First-principles data

We ran GGA-PBEsol on neutral antisite Co on the Ni sublattice (site 5 of 5) in Co3Ni5 [Pmm2] (32-atom supercell, Co-rich conditions) and found that its formation enthalpy is -0.04 eV.

We ran LDA on neutral antisite Si on the Sn sublattice in Si5Sn [Cmc21] (36-atom supercell, Si-rich conditions) (remark: doubtful: it includes the strain energy of another functional's geometry) and found that its formation enthalpy is 0.93 eV.

We ran GGA-PBEsol on a neutral S vacancy defect (site 1 of 3) in ordered ZnS0.75Te0.25 [R3m] (32-atom supercell, referenced to the pure elements) and found that its formation enthalpy is 3.71 eV.

When a neutral B interstitial defect in Ag2MgPt5 [C2/m] (32-atom supercell, referenced to the pure elements) is calculated with vdW-DF3-opt2 (remark: doubtful: it includes the strain energy of another functional's geometry), the formation enthalpy is -0.63 eV.

We ran GGA-PBEsol on a neutral N vacancy in HfZrN2O [I4mm] (25-atom cell, from the pure elements) and found that its formation enthalpy is 3.97 eV.

We ran HSE on a neutral O interstitial in Hf4Zr3N7 [C2/m] (42-atom cell, from the pure elements) (remark: doubtful: it includes the strain energy of another functional's geometry) and found that its formation enthalpy is -0.77 eV.

We ran HSE on a neutral Cu vacancy (next to 3 Al and 9 Cu) in PtCu3Al [R3m] (35-atom cell, from the pure elements) (remark: doubtful: it includes the strain energy of another functional's geometry) and found that its formation enthalpy is 1.14 eV.

We ran HSE on a neutral Te vacancy defect (site 5 of 5) in a sheet of ordered Sb2S0.5Te2.5 (20-atom supercell, referenced to the pure elements) (remark: doubtful: it includes the strain energy of another functional's geometry) and found that its formation enthalpy is 1.40 eV.

We ran optPBE-vdW on neutral antisite Rh on the Mg sublattice in ordered Mg0.5Zn0.5Rh [P4/mmm] (32-atom supercell, referenced to the pure elements) (remark: doubtful: it includes the strain energy of another functional's geometry) and found that its formation enthalpy is 1.64 eV.

We ran r²SCAN on neutral antisite K on the Na sublattice in CsKNaP [P-3m1] (32-atom supercell, referenced to the pure elements) and found that its formation enthalpy is 0.40 eV.

When neutral antisite Se on the Sn sublattice in HfSe6Sn2 [P-3m1] (36-atom supercell, referenced to the pure elements) is calculated with HSE06+D3(BJ) (remark: doubtful: it includes the strain energy of another functional's geometry), the formation enthalpy is 2.25 eV.

When a neutral Al vacancy defect in AlGaS3 [Pnma] (40-atom supercell, referenced to the pure elements) is calculated with GGA-PBEsol (remark: doubtful: the cell, or its vacuum, may be too small for this result), the formation enthalpy is 4.72 eV.

We ran PET-MAD-S 1.6 (machine-learned potential) on a neutral As vacancy in Ga4NP2As [Pmm2] (32-atom cell, from the pure elements) and found that its formation enthalpy is 2.38 eV.

When a neutral Cd interstitial in Pb2CdSe3 [P-3m1] (24-atom cell, from the pure elements) is calculated with LDA (remark: doubtful: it includes the strain energy of another functional's geometry), the formation enthalpy is 1.38 eV.

We ran AM05 on a neutral Mo vacancy defect (site 3 of 3) in Al4Mo9Nb3 [P-4m2] (32-atom supercell, referenced to the pure elements) (remark: doubtful: it includes the strain energy of another functional's geometry) and found that its formation enthalpy is 3.30 eV.

We ran LDA on a neutral Tl vacancy defect in C2O6RbTl [R-3] (40-atom supercell, referenced to the pure elements) and found that its formation enthalpy is 6.47 eV.

We ran MS-B86bl on a neutral C vacancy (site 3 of 6) in TiTaNbC3 [P3m1] (48-atom cell, from the pure elements) (remark: doubtful: it includes the strain energy of another functional's geometry) and found that its formation enthalpy is 0.90 eV.

We ran r2SCAN+SOC on a neutral Ta vacancy defect (site 3 of 3) in C5Ta3TiV [I4mm] (50-atom supercell, referenced to the pure elements) and found that its formation enthalpy is 4.16 eV.

When neutral antisite Br on the Cl sublattice in a sheet of BrClZr (36-atom supercell, referenced to the pure elements) is calculated with r²SCAN, the formation enthalpy is 0.42 eV.

When a neutral Sr vacancy (13-fold site) in Sr4Zn [I4/mmm] (25-atom cell, Zn-rich) is calculated with MACE-MPA-0 (machine-learned potential), the formation enthalpy is 0.97 eV.

We ran GGA-PBEsol on neutral antisite Se on the Pb sublattice (site 5 of 5) in Mg2Pb5S5Se2 [Cm] (42-atom supercell, referenced to the pure elements) (remark: doubtful: it relaxed to a cell whose proportions differ from the given one's by over 8%) and found that its formation enthalpy is 2.24 eV.

When a neutral Mo vacancy defect (site 1 of 2) in Mo2NbS8Ta [Pmm2] (24-atom supercell, referenced to the pure elements) is calculated with PET-OMat-S (machine-learned potential) (remark: doubtful: it includes the strain energy of another functional's geometry), the formation enthalpy is 6.25 eV.

When a neutral Rh vacancy defect in Mg2RhSi [P63/mmc] (32-atom supercell, referenced to the pure elements) is calculated with GGA-PBEsol (remark: doubtful), the formation enthalpy is 3.56 eV.

When a neutral H interstitial defect in eldfellite (FeNaO8S2) (36-atom supercell, referenced to the pure elements) is calculated with HSE (remark: not the ground state; doubtful: it includes the strain energy of another functional's geometry), the formation enthalpy is -0.13 eV.